Simulation summary

[r²SCAN+rVV10] bare Ir(111) surface, C atom (bonded to O and W, and to Ir of the surface; one of 2 alike) of intact adsorbed W(CO)6, 0.98 nm⁻² coverage (remark: at best metastable, as a reacted form is lower): interatomic distance between bonded C and O atoms = 1.22 angstrom, interatomic distance between bonded C and W atoms = 2.18 angstrom, interatomic distance of the C-Ir bond (adsorbate to substrate) = 1.94 angstrom, vertical distance above the highest heavy atom of the adsorbate-free surface = 1.9 angstrom
[r2SCAN meta-GGA] monoclinic HfO₂, C–Sc defect pair (C(O)–Sc(Hf)), C1-symmetric defect at the 3-fold O site, q = +2: d_min(C–O) at the defect = 1.369 angstrom, total spin moment m_spin = 1 μ_B